At the r2SCAN+rVV10 level, CsKBe2Cl6 (C2/c) shows a distance to the next valence band of 0.07 eV.

According to r2SCAN+rVV10, Ga2SbSe4 (P4/nnc) has a distance to the next valence band of 0.00 eV.